Calculated properties

According to r²SCAN, Ag1 Au1 Rh1 Sc1 (space group Pmmm, no. 47) has an Au 5d PDOS per atom integrated over occupied states of 9.6 and a centroid of the occupied Au 5d PDOS (EF = 0) of -5.35 eV. According to r²SCAN, As1 Bi1 Pd2 (space group R-3m, no. 166) has a Pd 4d PDOS per atom integrated over occupied states of 9.2, a centroid of the occupied Pd 4d PDOS (EF = 0) of -3.35 eV, a Bi 6s PDOS per atom integrated over occupied states of 1.9, a centroid of the occupied Bi 6s PDOS (EF = 0) of -10.82 eV, a Bi 6p PDOS per atom integrated over occupied states of 2.9 and a centroid of the occupied Bi 6p PDOS (EF = 0) of -3.08 eV.